Computed values

monoclinic In2AsSb (Pm, #6), substitutional tin impurity at the antimony site (site 3 of 3), site fraction 1/6
functional: LDA
remark: doubtful: it includes the strain energy of another functional's geometry
substitution energy E_sub: 0.73 eV

orthorhombic TaIrSi (Pnma, #62), substitutional scandium impurity at the tantalum site, site fraction 1/8
functional: PBEsol
substitution energy E_sub: -0.88 eV

D0c Pt3Al, substitutional tungsten impurity at the platinum site (site 1 of 2), site fraction 1/24
functional: HSE06
substitution energy E_sub: 1.37 eV

Sc4AsSb3 (Cmmm), Se substituting for Sb (site 2 of 2), 1 in 12
functional: r2SCAN+D3(BJ)
remark: doubtful: it includes the strain energy of another functional's geometry
substitution energy E_sub: -1.77 eV